Calculated properties

## Cs2MoF5 in P4/mmm, +0.75% biaxial strain in the (001) plane
HSE06 results
remark: not the ground state
magnetic moment per atom: 0.38 μ_B/atom

## GeC in P42/mnm
GGA-PBEsol results
calculated lowest direct bandgap: 2.232 eV

## As3B7N4 in I-4m2
r²SCAN results
formation energy: -0.15 eV per atom

## SrPdAg4 in P-6m2, -3% biaxial strain in the (10-10) plane, other dimensions held
GGA-PBEsol results
softest optical mode frequency at q = 0 (negative if unstable): 50.28 cm-1